Computed values

Task: estimate the SevenNet-0 (machine-learned potential) result for Cd substituting for Ga in ScPtGa (P31m) (1 in 9).
Answer: substitution energy 0.84 eV